aqueous conversion of [Zr(C6H12NO3)(OH)(H2O)] (distorted octahedral, singlet, ligand bound by 3 alcohol O and 1 amine N) to [Zr(C6H13NO3)(OH)2] (octahedral, singlet, ligand bound by 2 alcohol O, 1 alcohol OH and 1 amine N, protonated at coordinated alcohol O), balanced by liquid water; ligand, in any protonation state: triethanolamine
functional: LC-ωPBE-D3(BJ)/SMD//B3LYP-D4 with no outer waters
remark: not checked against measurements
change in standard Gibbs free energy at 25 °C: -8.6 kJ mol⁻¹

aqueous conversion of [Ce(C4H2O4)(H2O)8]⁺ (capped square antiprismatic, doublet, ligand bound by 1 carboxyl O) to [Ce(C4H2O4)(H2O)7]⁺ (dodecahedral, doublet, ligand bound by 1 carboxyl O), balanced by liquid water; ligand, in any protonation state: maleate
functional: ωB97M-V/SMD//B3LYP-D4 with no outer waters
remark: not checked against measurements
change in standard Gibbs free energy at 25 °C: -6.8 kJ mol⁻¹

aqueous conversion of [Cd(CH2N5)(OH)(H2O)4] (distorted octahedral, singlet, ligand bound by 1 ring N) to [Cd(CH2N5)(OH)(H2O)3] (trigonal bipyramidal, singlet, ligand bound by 1 ring N), balanced by liquid water; ligand, in any protonation state: 5-aminotetrazolate
functional: LC-ωPBE-D3(BJ)/SMD//B3LYP-D4 with no outer waters
remark: not checked against measurements
change in standard Gibbs free energy at 25 °C: -5.3 kJ mol⁻¹

aqueous conversion of [As(C4H2O6)(OH)3]²⁻ (octahedral, singlet, ligand bound by 2 alcohol O and 1 carboxyl O) to [AsO(C4H3O6)(OH)2]²⁻ (trigonal bipyramidal, singlet, ligand bound by 1 alcohol O and 1 carboxyl O, protonated at alcohol O), balanced by liquid water; ligand, in any protonation state: L-tartrate
functional: r²SCAN-D4/SMD//B3LYP-D4 with no outer waters
remark: not checked against measurements
change in standard Gibbs free energy at 25 °C: 14.4 kJ mol⁻¹